DFT results

Calculations on Mg on Si's site next to Si on C's site in 4H-SiC (P63mc) (4H polytype, charge +1, spin 1/2, on the hexagonal site of Si and the quasi-cubic site of C, about Cs symmetry, nucleus: C with 3 Si at 1.87 to 1.99 Å and 1 Mg at 2.14 Å, 2.33 Å from the atom with the most spin, mean of 2 alike) with HSE06 (remark: this charge is never the stable one) yield an isotropic ¹³C hyperfine coupling constant of 38.7 MHz, a dipolar ¹³C hyperfine coupling constant T (A∥ = a_iso + 2T) of 6.95 MHz, a Voronoi spin population of the atom of 0.073 electrons, a s-orbital spin population in the atom's PAW sphere of 0.006 electrons and a p-projected spin magnetization within the atom's PAW sphere of 0.039 electrons. Calculations on Sb at a substitutional site (Sb_C) in carbon (Fd-3m, No. 227) (charge 0, spin 1/2, about C3v symmetry, nucleus: C with 3 C at 1.51 Å and 1 Sb at 1.89 Å, 1.89 Å from the atom with the most spin) with r²SCAN on HSE06 geometries (remark: the cell is far too small for this state; in a test radical the isotropic part was over 25% off the all-electron value) yield an isotropic ¹³C hyperfine coupling constant of 36.9 MHz and a dipolar ¹³C hyperfine coupling constant T (A∥ = a_iso + 2T) of 0.64 MHz.